SnZr$_3$O$_8$ [Immm, orthorhombic]
functional: r2SCAN+rVV10
remark: doubtful: it includes the strain energy of another functional's geometry
SnO$_2$–ZrO$_2$ mixing energy (P42/mnm endmembers as reference): 19.79 meV/atom